GGA-PBEsol run on CsCl-type RhMg (Pm-3m) (remark: doubtful: the average over energy may be far from the value at the Fermi level itself, and can even change the other way) finished: N(E) within ~0.2 eV of EF = 0.705 states/eV per atom
LDA run on TiTaB2 (Amm2, no. 38) finished: N(E) within ~0.2 eV of EF = 0.390 states/eV per atom, avg. Fermi velocity vF = 4.538 10⁵ m/s
GAM run on Pd5SnSe2 (I4/mmm, no. 139), (001) plane strained biaxially by -3% finished: N(E) within ~0.2 eV of EF = 0.341 states/eV per atom
LDA run on Zr2BiSb (R3m, no. 160), -2.25% strain along the [0001] axis, no transverse cell relaxation finished: N(E) within ~0.2 eV of EF = 0.308 states/eV per atom, avg. Fermi velocity vF = 3.044 10⁵ m/s
rVV10 run on MnCoS2 (P-4m2, no. 115) finished: N(E) within ~0.2 eV of EF = 0.715 states/eV per atom, avg. Fermi velocity vF = 2.074 10⁵ m/s, Voigt–Reuss–Hill shear modulus = 26.09 GPa, Young's modulus E in the Hill approximation = 66.72 GPa, elastic modulus C11 = 136.9 GPa, elastic modulus C12 = 83.94 GPa
BEEF-vdW run on ZrAuAl (P63/mmc, no. 194), [11-20] axis strained uniaxially by +3% finished: N(E) within ~0.2 eV of EF = 0.826 states/eV per atom, E_strain = 7.840 meV/atom, uniaxial stress (+ tensile, − compressive) = 4.592 GPa
HSE run on Pt4NiAu (P4/mmm, no. 123) finished: N(E) within ~0.2 eV of EF = 0.481 states/eV per atom, spin polarisation near the Fermi level = -26.31 %, highest spin magnetic moment among all atomic sites = 1.341 μ_B
HSE run on Mo2RhCo (Pmmm) finished: N(E) within ~0.2 eV of EF = 0.402 states/eV per atom, avg. Fermi velocity vF = 6.980 10⁵ m/s